First-principles data

Formula & Symmetry & Case & Method & Result \\
\hline
ScInS2 & P63/mmc & -3% biaxial strain in the (0001) plane & HSE06 & lattice constant a 3.626 Å; lattice constant c 15.15 Å; density 4.311 g/cm³; mean distance to the nearest neighbour 2.700 Å; shortest distance from S to its first shell of neighbours 2.560 Å; longest distance from S to its first shell of neighbours 2.560 Å \\
ordered Ga$_{0.25}$Al$_{0.75}$As$_{0.75}$Sb$_{0.25}$ & Amm2 & - & HSE06 & lattice constant a 4.109 Å; lattice constant b 8.218 Å; lattice constant c 11.61 Å; density 4.212 g/cm³; mean distance to the nearest neighbour 2.488 Å; mean distance from As to its 4 nearest neighbours 2.489 Å \\